Al6Co5Fe in Cmmm, (010)-oriented surface, 12.0 Å thick layer
functional: HISS
workfunction: 4.65 eV